With rev-vdW-DF2//r2SCAN+rVV10, we obtain for the reaction Al* + F* + Hacnac(g) → Al(acnac)* + HF(g) (acnac = 4-iminopent-2-en-2-olate) at the added Al atom (originally bonded to 5 F) on (01$\bar{1}$2) face of α-AlF$_3$ after addition of one AlF$_3$ formula unit (1.92 nm² cell) (remark: not checked against measurements; a state may be metastable) a reaction energy of the ligand's uptake of -0.47 eV.
With LAK ΔSCF on r2SCAN geometries, we obtain for an O atom (neighbours Ga at 1.86 Å (which has 4 O), Ga at 1.91 Å (4 O), In at 2.10 Å (5 O); 1.48 Å from the defect) at an O vacancy (charge +2; the missing O was bonded to 1 In and 2 Ga; nearest metals Ga at 1.9 Å, In at 2.0 Å, Ga at 2.2 Å, In at 2.9 Å and Ga at 3.6 Å) in amorphous multicomponent oxide with In, Ga and Zn cations in a mole ratio of 2:3:1 (remark: not checked against measurements; a learned potential made the glass; includes a lasting rearrangement of the glass; without the cell's charged background, about 0.2 eV higher per unit of positive charge) a core-level O 1s binding-energy shift (relative to its element's mean in the defect-free film) of 0.82 eV.
Calculations on the gas-phase dissociation Zr(NHtBu)(OMe)3⁺ → Zr(OMe)3 + NHtBu⁺ (rearranged) with ωB97M-V//ωB97X-D3(BJ) (remark: not checked against measurements) yield a dissociation energy at 0 K of 1.54 eV.
Calculations on the gas-phase ligand exchange Cu(dmap)2 + BCl3 → Cu(dmap)Cl + BCl2OCH(CH2N(CH3)2)(CH3) (dmap: 1-dimethylamino-2-propoxide) with PBE0-D3(BJ)//ωB97X-D3(BJ) (remark: not checked against measurements; the saddle lies below the separated products) yield an activation enthalpy at 298 K (from separated reactants, doublet path) of -144.7 kJ/mol.
Calculations on AlCp adsorbed on Al/Ru-terminated RuAl(110) with detailed balance with unit sticking on r2SCAN+rVV10//rev-vdW-DF2 (remark: the same calculation in rev-vdW-DF2 missed its lab check on binding energies; an adsorbate's ring lies on the surface, and has nearly left its metal; the slab's lower magnetic state isn't used) yield a log10 of the desorption rate constant in s⁻¹ (200 °C) of -17.3, a log10 of the desorption rate constant in s⁻¹ (300 °C) of -11.2 and a log10 of the desorption rate constant in s⁻¹ (400 °C) of -6.9.
With r2SCAN+rVV10, we obtain for RuCp2 adsorbed on Ge(110), with one H on each top Ge atom (coverage 0.74 per nm², intact) (remark: not checked against measurements) an adsorption energy (negative if bound) of -0.41 eV.
Calculations on KTaO3 (Pm-3m) (cubic perovskite structure, in tension along [111], other stresses relaxed) with DFT (r2SCAN) (remark: run without spin, though a magnetic state lies lower at the highest stress; past the first instability in r2SCAN) yield a strain energy (at 30% tensile strain) of 766.3 meV/atom, a strain energy (at 32.5% tensile strain) of 880.9 meV/atom, a strain energy (at 35% tensile strain) of 1000.2 meV/atom, a strain energy (at 37.5% tensile strain) of 1123.7 meV/atom, a strain energy (at 40% tensile strain) of 1250.7 meV/atom and a strain energy (at 42.5% tensile strain) of 1380.4 meV/atom.
With DFT-PBEsol, we obtain for monoclinic (P21/c) HfO2 with Y on 6.25% of the cation sites and Mo on 3.12% of the cation sites (stress-free, one quasi-random Hf29Y2MoO64 cell) (remark: not checked against measurements) a mean optical permittivity of 5.08.
With ωB97X-D3(BJ), we obtain for the entrance-channel complex of the gas-phase InH$_2$(CH$_3$) + AlH$_3$ → InH$_3$ + AlH$_2$(CH$_3$) exchange reaction (singlet) a In-C distance (bond that the reaction breaks) of 2.13 Å, a In-C Mayer bond order (bond that the reaction breaks) of 1.06, a Al-H distance (bond that the reaction breaks) of 1.73 Å, a Al-H Mayer bond order (bond that the reaction breaks) of 0.58, a In-H distance (bond that the reaction forms) of 1.95 Å and a In-H Mayer bond order (bond that the reaction forms) of 0.36.
Calculations on the reaction N-H* + SiH2(NEt2)2 → N-SiH2(NEt2)* + HNEt2 (first ligand exchange) on TiN(111) surface with every next-layer N site occupied by NH (0.93 nm² cell) with r2SCAN+rVV10 (remark: crowded by its periodic images) yield a H-N distance at the transition state (a bond that the reaction forms) of 1.33 Å, a Si-N distance at the transition state (a bond that the reaction forms) of 1.87 Å, a N-H distance at the transition state (a bond that the reaction breaks) of 1.26 Å, a Si-N distance at the transition state (a bond that the reaction breaks) of 1.92 Å and a lower bound on the transition state's imaginary frequency of 900 cm-1.
Calculations on the band of the symmetric N-H stretch of NH2 bonded to two Ir (2 modes per cell) at the reacting site after the step N2H4 → NH2* + NH2* (N2H4 dissociates at its N-N bond) on bare Ir(111) (1.0 nm² cell) with DFT-PBEsol (remark: not checked against measurements; the product may have lower forms) yield an infrared intensity (per cell, field normal to the surface) of 0.6 km/mol.
With DD-r2SCAN, we obtain for Re at the Ti position in rutile titanium dioxide (net spin 0 μB at charge +3 and 1 μB at charge +2) (remark: depends on the cell's size; the host also self-traps holes; such values missed their lab check) an emission width at 0 K (hole capture at charge +2) of 0.51 eV.
Calculations on a Ga atom (bonded to 5 O at 1.90 to 2.00 Å) in amorphous Ga$_2$O$_3$ (defect-free, quenched sample 7) with DFT (r2SCAN) (remark: such values missed their lab check; a learned potential made the glass) yield a quadrupole coupling C_Q of ⁷¹Ga of 17.9 MHz and a field-gradient asymmetry η of 0.45.
Calculations on Ni_In at the In core of the 30° Shockley partial dislocation in InP (indium phosphide) (F$\bar{4}$3m, no. 216) (Burgers vector 1/6⟨112⟩, line along ⟨110⟩, glide plane (111), core structure: glide set, with its core atoms paired along the line, one defect per 16.7 Å of line) with HSE06 on r2SCAN geometries (remark: the same calculation in r2SCAN missed its lab check in Si) yield a binding energy to the dislocation (positive if they attract, Fermi level 65% of the way up the gap, charge 0 at the core and -1 in the bulk) of 0.71 eV and a binding energy to the dislocation (positive if they attract, charge 0) of 1.37 eV.
With ωB97X-D3(BJ), we obtain for the reactant complex of the gas-phase oxidative addition Ir(hfac)(CO) + H2O → IrH(hfac)(OH)(CO) (singlet; hfac: hexafluoroacetylacetonate) an entropy at 298 K and 1 bar relative to the separated reactants of -144.6 J/(mol K) and a total Hirshfeld charge on the first reactant's atoms of -0.27 e.
Calculations on the reaction cyclo[CH(SiI3)CHCHCHCH]* → (Cp)* + SiI3* on Si-terminated C49-TiSi2(021) (axes a < c < b) with harmonic transition-state theory on optB88-vdW//rev-vdW-DF2 (remark: the same calculation in rev-vdW-DF2 missed its lab check on barriers; the surface itself rearranges; an adsorbate has partly split) yield a log10 of the backward rate constant in s⁻¹ (300 °C, per site at unit coverages) of -0.6.
With hybrid DFT (HSE06), we obtain for In on Hf's site near the interface of amorphous HfO2 on amorphous InGaZnO4 (0.4 Å into the amorphous HfO2 from interface 1, at a site bonded to 6 O, Fermi level at the VBM of amorphous InGaZnO4, against tetragonal In and hcp Hf) (remark: one site in one model; not converged with the cell's size; a hybrid's energy for a metal is a doubtful reference; not checked against measurements) a formation energy (charge 0) of 7.68 eV and a formation energy (charge -1) of 8.83 eV.
With HISS, we obtain for H_i near the Al$_2$O$_3$/Al$_{0.25}$Ga$_{0.75}$N(0001) interface (5.0 Å into the Al0.25Ga0.75N from interface 2, the N face, (000-1), of Al0.25Ga0.75N against Al2O3, bonded to 1 N at charge +1, bonded to 1 Al + 2 Ga at charge -1) (remark: one site in one model; the same calculation in HSE06 missed its lab check) an effective correlation energy U (charge 0) of -1.99 eV.
Calculations on Os at the Mo position in Mo$_2$N (dimolybdenum nitride) (I4$_1$/amd, no. 141) with PBEsol on r2SCAN geometries (remark: not checked against measurements; the host's order may not be its lowest; the perfect host can distort, which makes this less sure; may not be converged with the cell's size) yield a solution energy (against bulk Os and bulk Mo) of 1.42 eV.
Calculations on a gain peak (mostly the umbrella of CH3 bonded to Si; the higher in wavenumber of 2 such) in the infrared difference spectrum (after less before, reacting groups only, field normal to the surface, 20 cm-1 line width) of the step SiMe3Cl → SiMe3* + Cl* on clean α-Al$_2$O$_3$(0001) surface (1.4 nm² cell) with r2SCAN+rVV10 (remark: not checked against measurements; other bonds also changed, which the equation doesn't show; the product may have lower forms) yield an infrared intensity gained (per cell, as that of one line of the same height) of 11 km/mol.
With optB88-vdW//rev-vdW-DF2, we obtain for Si$_2$Cl$_6$/IrSi(011) (b < a < c setting, Si-terminated) with 10.2 P/nm² preadsorbed (1.57 nm² cell) (remark: the same calculation in rev-vdW-DF2 missed its lab check on clean surfaces) an adsorption energy (negative if bound) of -0.74 eV and a change in adsorption energy from the clean surface (positive if weaker) of -0.02 eV.
Calculations on a surface Ga atom (bonded to 3 As, and to O of the adsorbate; 0.5 Å below the adsorbate-free surface's top heavy atom; one of 2 alike) beside intact adsorbed Si(OEt)4 on bare (110) face of GaAs (coverage 0.74 per nm²) with PBEsol ΔSCF on r2SCAN+rVV10 geometries (remark: its lab check passed, but had no case like this) yield a core-level Ga 2p3/2 binding-energy shift (relative to the substrate's own line) of 0.24 eV.
With PBEsol on r2SCAN geometries, we obtain for Cd diffusion via vacancies in CoSi$_2$ (cobalt disilicide) (Fm$\bar{3}$m, no. 225) (on Si's site, paired with a vacancy of Si) (remark: the same calculation in r2SCAN missed its lab check; a structure wasn't relaxed in its final electronic state) an activation energy of diffusion at a fixed vacancy concentration of 0.64 eV.
Calculations on the reaction AsH2C(CH3)3(g) + Cl* → AsHC(CH3)3* + HCl(g) (exchange with a surface group; the molecule's H atom bonds to the surface group's Cl atom, and the rest of the molecule stays on the surface) at a surface Ga atom on (110)-oriented GaP surface, otherwise free of adsorbates (a neighbouring P bears H, 1.25 nm² cell) with r2SCAN+rVV10 (remark: not checked against measurements) yield an adsorption energy before reaction (negative if bound) of -1.15 eV and a reaction energy (from the separated reactants to the separated products) of 0.75 eV.